{"formula": "protonolysis reaction MoH(O)2Br(g) + H2(g) → MoH2(O)2(g) + HBr(g)", "xc": "ωB97X-D3(BJ)", "ΔrS(298 K, 1 bar) [J/(mol K)]": 16.8, "ΣZPE(products) − ΣZPE(reactants) [kJ mol⁻¹]": 4.9}